DFT results

1. TaAl3 (space group I4/mmm), D0₂₂, uniaxial tension along [100], other stresses relaxed: r2SCAN (remark: past the first instability in r2SCAN) shortest Ta-Al distance (among the unstrained crystal's neighbours, at the highest stress) 2.78 Å, longest Ta-Al distance (among the unstrained crystal's neighbours, at the highest stress) 3.07 Å, shortest Al-Al distance (among the unstrained crystal's neighbours, at the highest stress) 2.8 Å, longest Al-Al distance (among the unstrained crystal's neighbours, at the highest stress) 3.05 Å